We ran PBEsol on a 2D sheet of ordered PbS0.5Se0.5 (uniaxial strain of +4% parallel to the shortest primitive vector) and found that its transverse strain in the plane is -2.281 %. We ran PBEsol on a 2D sheet of manganese diiodide (uniaxial strain of +1% parallel to the shortest primitive vector) and found that its transverse strain in the plane is -0.293 %. When a 2D sheet of ordered Sn0.5Ge0.5Se (uniaxial strain of +1% parallel to the shortest primitive vector) is calculated with PBE, the transverse strain in the plane is -0.916 %. We ran PBEsol on a 2D sheet of ordered Bi2S1.5Te1.5 (+3% in-plane uniaxial strain perpendicular to the shortest lattice vector) and found that its transverse strain in the plane is -0.698 %. When a 2D sheet of PbSnO2 (+1% in-plane uniaxial strain perpendicular to the shortest lattice vector) is calculated with PBE, the transverse strain in the plane is -0.799 %. When a 2D sheet of molybdenum(IV) telluride (-2% in-plane uniaxial strain perpendicular to the shortest lattice vector) is calculated with PBE, the transverse strain in the plane is 0.809 %. We ran PBE on a 2D sheet of SnPtS3Se (uniaxial strain of +3% parallel to the shortest primitive vector) and found that its transverse strain in the plane is -0.585 %. We ran r2SCAN on a 2D sheet of TaMoSe4 (+1% in-plane uniaxial strain perpendicular to the shortest lattice vector) and found that its transverse strain in the plane is -0.273 %. We ran PBEsol on a sheet of CuSnO2 (+1% uniaxial strain along a shortest lattice vector) (remark: doubtful) and found that its transverse strain in the plane is -0.480 %. We ran r2SCAN on a sheet of In6Se5S (+1% uniaxial strain along a shortest lattice vector) and found that its transverse strain in the plane is -0.294 %. We ran PBE on a 2D sheet of TaWS4 (uniaxial strain of +1.5% parallel to the shortest primitive vector) and found that its transverse strain in the plane is -0.386 %. When a 2D sheet of VReS4 (uniaxial strain of +3% parallel to the shortest primitive vector) is calculated with PBE, the transverse strain in the plane is -0.735 %. When a sheet of P (+1.6% uniaxial strain along a shortest lattice vector) is calculated with PBEsol, the transverse strain in the plane is -1.680 %. When a sheet of Sn2Pt2S4Te3Se (+1.5% uniaxial strain along a shortest lattice vector) is calculated with PBEsol, the transverse strain in the plane is -0.353 %. We ran PBEsol on a 2D sheet of ordered Mg0.5Cd0.5Cl2 (-1% in-plane uniaxial strain perpendicular to the shortest lattice vector) and found that its transverse strain in the plane is 0.335 %. When a sheet of BiSb3Se3Te3 (+2% uniaxial strain in its plane, at right angles to a shortest lattice vector) is calculated with PBEsol, the transverse strain in the plane is -0.513 %. When a 2D sheet of arsenic(III) selenide (uniaxial strain of +1.2% parallel to the shortest primitive vector) is calculated with LDA, the transverse strain in the plane is -0.519 %. When a sheet of Hf2ZrS4Se2 (+3.2% uniaxial strain along a shortest lattice vector) is calculated with r2SCAN, the transverse strain in the plane is -0.617 %. When a sheet of Hf3S4Se2 (-1% uniaxial strain in its plane, at right angles to a shortest lattice vector) is calculated with PBE, the transverse strain in the plane is 0.193 %. We ran PBEsol on a 2D sheet of PdTa2S5Se (uniaxial strain of +2% parallel to the shortest primitive vector) and found that its transverse strain in the plane is -0.287 %. When a 2D sheet of VSeTe (uniaxial strain of +1% parallel to the shortest primitive vector) is calculated with PBE, the transverse strain in the plane is -0.327 %. When a 2D sheet of ordered W0.5Mo0.5Se2 (+3.6% in-plane uniaxial strain perpendicular to the shortest lattice vector) is calculated with PBEsol, the transverse strain in the plane is -0.614 %. We ran PBEsol on a sheet of WMoS4 (+3% uniaxial strain in its plane, at right angles to a shortest lattice vector) and found that its transverse strain in the plane is -0.594 %. We ran PBEsol on a 2D sheet of ReMoS4 (+1.6% in-plane uniaxial strain perpendicular to the shortest lattice vector) and found that its transverse strain in the plane is -0.254 %.